With r²SCAN+rVV10, we obtain for wurtzite GaN with Nd on 4.17% of the cation sites (stress-free, one quasi-random Ga46Nd2N48 cell) a CN_eff(Ga) of 4.0, an average first-shell bond length of Ga of 1.949 Å, a CN_eff(Nd) of 4.0, an average first-shell bond length of Nd of 2.270 Å, a CN_eff(N) of 3.9 and an average first-shell bond length of N of 1.952 Å.
With optB88-vdW//rev-vdW-DF2, we obtain for the reaction CH3CH(CH3)NCCHNC(C)CH3* → CH3CH(CH3)NCCHN* + CH3CC* on Al/Co-terminated CoAl(110) (remark: the same calculation in rev-vdW-DF2 missed its lab check; the program warned about an electronic state) an activation energy from the adsorbed reactant of 0.85 eV.
With rev-vdW-DF2, we obtain for CH3N(CH3)CH2C/NiAl(110) with mixed Al/Ni termination (remark: this method missed its lab check) a formation energy w.r.t. CH4(g) + NH3(g) + H2(g) of 3.73 eV.
Calculations on the reaction SiH2Cl2(g) → SiH2Cl* + Cl* (dissociative adsorption; SiH2Cl goes to the P atom and Cl to the Si atom) at the two atoms of one dimer (bare Si and bare P) on otherwise H-covered Si(001) with a (2×1) reconstruction (2.36 nm² supercell) with transition-state theory on rev-vdW-DF2//r²SCAN+rVV10 (remark: r2SCAN+rVV10 missed its lab check on barriers; a barrierless path may exist) yield a log₁₀ of the rate of crossing the barrier from the gas, per free site, in s⁻¹, at p = 1 Torr and T = 400 °C of -3.4, a log₁₀ of the rate of crossing the barrier from the gas, per free site, in s⁻¹, at p = 1 Torr and T = 600 °C of -2.2, a log₁₀ of the rate of crossing the barrier from the gas, per free site, in s⁻¹, at p = 1 Torr and T = 800 °C of -1.4, a log₁₀ of the rate of crossing the barrier from the gas, per free site, in s⁻¹, at p = 1 Torr and T = 1000 °C of -0.8, a log10 k (s⁻¹) for barrier crossing from the adsorbed state, 400 °C of 5.2 and a log10 k (s⁻¹) for barrier crossing from the adsorbed state, 600 °C of 6.8.
Calculations on the mean line of the regular O atoms inside the amorphous SiO2 in a stack of amorphous ZrO2 on amorphous SiO2 with HSE06 ΔSCF (remark: one small model of the interface; includes this model's interface dipole) yield an O 1s photoelectron binding energy E_b (from the a-ZrO2 valence-band top, scale anchored to one experimental line) of 529.24 eV.
Calculations on InPdSr (Pnma) (after r2SCAN structural relaxation, unit cell with b < a < c) with HSE06 + Boltzmann transport with a constant mean free path (remark: the same calculation in r2SCAN missed its lab check; so anisotropic that a polycrystal's value can lie far from the mean) yield an apparent charge-carrier density from the modulus of the mean Hall constant at 295 K of 10.3 ×10²² cm⁻³ and a 295 K Hall mobility per nm of MFP of 0.311 cm² V⁻¹ s⁻¹.
Calculations on HfCl4 adsorbed on a full inhibitor layer of 2,2,6,6-tetramethyl-3,5-heptanedione (enol) (bound by Hthd → C11H19O2* + ½ H2; 1.9 per nm²), less one molecule per cell, on bare ruthenium(0001) (at a gas pressure of 10 Pa, in a 1.57 nm² simulation cell) with transition-state theory on r²SCAN+rVV10 (remark: not checked against measurements; with estimated vibrations) yield a base-10 logarithm of the equilibrium fractional coverage of the intact adsorbate at 250 °C, without reactions of 0.0.
With HSE06 ΔSCF on r²SCAN+rVV10 geometries, we obtain for a surface Ge atom (bonded to H and 2 Ge, and to C of the adsorbate; 1.4 Å below the adsorbate-free surface's top heavy atom) beside reacted CO2 (inserted into a surface Ge-Si bond) on Si0.5Ge0.5(100) with every Si–Ge dimer saturated by OH (on Si) and H (on Ge), adjacent dimers in a row oppositely oriented (adsorbed at a surface density of 0.82 × 10¹⁴ per cm²) (remark: one random arrangement of the alloy; a 3p hole stands in for the 3d one; other products may be lower) a Ge 3d5/2 core-level binding energy (CLBE, from the surface's pre-adsorption vacuum level, aligned to one measured peak) of 33.96 eV and a Ge 3d5/2 CLS relative to the substrate component of 0.53 eV.